Calculated properties

formula	space group	theory	result
Y6Ge2AsS3	C2/m	r²SCAN	shortest Y–Ge bond length 2.82 Å; shortest Y–As bond length 2.86 Å; shortest Y–S bond length 2.87 Å
CaRhTeO6	P-31c	r²SCAN	mean Bader atomic volume of calcium 12.3 Å^3; mean Bader atomic volume of rhodium 11.0 Å^3; mean Bader atomic volume of tellurium 8.7 Å^3; mean Bader atomic volume of oxygen 14.1 Å^3